DFT results

Q: What does r2SCAN molecular dynamics give for one impact of a neutral 35 eV Ar atom on bare p(2×2)-reconstructed Si0.5Ge0.5(100) surface with buckled dimers (incident along the normal, aimed at a point 0.1 Å from the highest atom, which is Ge, on a line that passes 0.09 Å from Ge at the top and 1.84 Å from Ge 1.7 Å below the top, slab at 0 K, depths below the host's highest atom, negative above it) (remark: one trajectory, not a mean)?
A: The shortest projectile–atom distance in the 1 fs snapshot is 3.87 Å, the shortest projectile–atom distance in the 6 fs snapshot is 3.22 Å, the shortest projectile–atom distance in the 11 fs snapshot is 2.57 Å, the shortest projectile–atom distance in the 16.2 fs snapshot is 1.94 Å, the shortest projectile–atom distance in the 23.4 fs snapshot is 1.39 Å and the shortest projectile–atom distance in the 43.8 fs snapshot is 3.61 Å.

Task: estimate the r2SCAN molecular dynamics result for one impact of a neutral 75 eV Ar atom on Cl-terminated Si(100)-(2×1) (one Cl per dimer atom) (incident along the normal, aimed at a point 0.1 Å from the highest atom, which is Cl, on a line that passes 0.10 Å from Cl 1.9 Å above the top and 0.67 Å from Si at the top, slab at 0 K, depths below the host's highest atom, negative above it) (remark: one trajectory, not a mean).
Answer: shortest projectile–atom distance in the 0.7 fs snapshot 3.68 Å, shortest projectile–atom distance in the 4.1 fs snapshot 3.03 Å, shortest projectile–atom distance in the 7.5 fs snapshot 2.38 Å, shortest projectile–atom distance in the 11 fs snapshot 1.75 Å, shortest projectile–atom distance in the 15 fs snapshot 1.25 Å and shortest projectile–atom distance in the 16 fs snapshot 1.22 Å